Computed values

GAM predicts that Mg3PtGa3Ge2 (P-62m) (remark: doubtful: it includes the strain energy of another functional's geometry) has an energy of formation of -0.1 eV per atom.
HSE06 gives Rb$_2$IBrF$_2$ (Cmcm) an energy of formation of -1.9 eV per atom.
PBEsol predicts that Ti$_8$Si$_2$C$_3$N$_3$ (P-3m1) has an energy of formation of -1.3 eV per atom.
Measurements on Ta3Si (P42/n) find a formation enthalpy of -154 kJ/mol, or -0.399 eV/atom (298 K). PET-OMat-S (machine-learned potential) gives A15 Ta$_3$Si an energy of formation of -0.3 eV per atom.
r2SCAN-L predicts that MoCS (Cmc2$_1$) (remark: doubtful: it includes the strain energy of another functional's geometry) has an energy of formation of 0.3 eV per atom.
optB88-vdW gives CaYPt$_2$ (Amm2) (remark: doubtful: it includes the strain energy of another functional's geometry) an energy of formation of -1.2 eV per atom.
r2SCAN+rVV10 predicts that VHf$_2$Se$_4$S$_2$ (C2/m) has an energy of formation of -1.4 eV per atom.
BEEF-vdW predicts that LiSrAs (Pnma) (remark: doubtful: it includes the strain energy of another functional's geometry) has an energy of formation of -1.0 eV per atom.
LDA gives RuOs$_2$Pd$_4$ (C2/m) (remark: doubtful: it includes the strain energy of another functional's geometry) an energy of formation of 0.2 eV per atom.
TM predicts that K$_4$BiSb$_3$S$_4$Se$_4$ (Cm) (remark: doubtful: it includes the strain energy of another functional's geometry) has an energy of formation of -0.8 eV per atom.
rMS-RPBEl gives W$_2$Pt$_4$Ni$_3$ (C2/m) (remark: doubtful: it includes the strain energy of another functional's geometry) an energy of formation of -0.3 eV per atom.
PET-OMat-S+D3(BJ) (machine-learned potential) predicts that AlInGa6Te6S2 (Cm) has an energy of formation of -0.4 eV per atom.
HSE06 gives Co$_3$Ag$_2$Cu$_2$ (I4mm) (remark: doubtful: it includes the strain energy of another functional's geometry) an energy of formation of 0.2 eV per atom.
TM predicts that HfSc$_3$Ge$_4$Sb$_4$ (I4mm) (remark: doubtful: it includes the strain energy of another functional's geometry) has an energy of formation of -0.6 eV per atom.
PET-MAD-S 1.6 (machine-learned potential) predicts that YPdCd (P-62m) has an energy of formation of -0.7 eV per atom.
mBEEF gives Tl$_4$C$_2$Se$_5$S (P1) (remark: doubtful: it includes the strain energy of another functional's geometry) an energy of formation of 0.0 eV per atom.
PBEsol predicts that AgSn4Sb5 (I4/mmm) has an energy of formation of 0.0 eV per atom.
HSE06 gives MgNbPt$_2$ (P4/mmm) (remark: doubtful: it includes the strain energy of another functional's geometry) an energy of formation of -0.9 eV per atom.
vdW-DF-cx gives La$_8$Ga$_6$AlTl (Fmm2) (remark: doubtful: it includes the strain energy of another functional's geometry) an energy of formation of -0.5 eV per atom.
PET-MAD-S 1.6 (machine-learned potential) gives Hf4TiW (Amm2) an energy of formation of 0.1 eV per atom.
MACE-MPA-0 (machine-learned potential) gives V$_2$CoNi$_2$Si$_4$ (I4mm) an energy of formation of -0.2 eV per atom.
LAK predicts that SiSTe (P2$_1$/c) (remark: doubtful: it includes the strain energy of another functional's geometry) has an energy of formation of -0.4 eV per atom.
LDA predicts that Ba$_2$AgSi (R3m) (remark: doubtful: it includes the strain energy of another functional's geometry) has an energy of formation of -0.3 eV per atom.
SG4 predicts that CaMg$_3$Cu$_3$ (P6$_3$/m) (remark: doubtful: it includes the strain energy of another functional's geometry) has an energy of formation of 0.0 eV per atom.